With PET-OMat-S (machine-learned potential), we obtain for Ti4CoNi3Ge4 (I-42m) a lowest optical phonon at the zone centre (negative if imaginary) of 110.8 cm⁻¹.